We ran the study of a defect (r2SCAN, against HSE06's band edges) on the H interstitial in BeSiAs₂ (Pna2₁) and found that its E_form (mid-gap Fermi level, growth conditions favoring the defect) is 1.88 eV.